[RPBE] MgMnGe (P4/nmm): calculated energy band gap = 0.00 eV